Computed values

Hg incorporated in a layer of Ga₂₁In₁₅N₃₆ 750 nm thick with a dopant density of 3.5e17 per cm³ | HSE06 multiphonon and radiative capture in SRH statistics | log10 of the SRH lifetime -5.96 s
Na₂Yb₃ (space group P3̄m1, trigonal), spin-restricted | r2SCAN+rVV10 | formation energy 0.1 eV per atom
Sn displaced from its lattice site in GaAs at +1.5% strain | VASP (LDA) | displacement threshold 11.3 eV | least electron energy that displaces 431 keV | energy of the Frenkel pair 5.34 eV | pair's relaxation volume 1.79 Å³
double perovskite Sr₂AlNbO₆ | DFT-PBEsol | theoretical band gap 3.0 eV